First-principles data

Ni$_{\mathrm{i}}$ in zincblende InP (+1 charge state with 1 unpaired e⁻) was studied in HSE06 (remark: its small supercell probably lowers the symmetry; from a small supercell, whose images affect the defect strongly), where its d(Ni–In) for the 4th nearest In atom equals 3.38 Å and its Ni–In stretching force constant for the 4th nearest In atom equals 0.4 eV/Å².